Simulation summary

Formula	Symmetry	Case	Functional	Theoretical bandgap [eV]	measured
2H-copper gallium oxide	P6$_3$/mmc	(0001) biaxial strain, ε = +1.5%	HSEsol	2.06	unstrained CuGaO2 (delafossite): optical gap = 3.6 eV (direct absorption edge)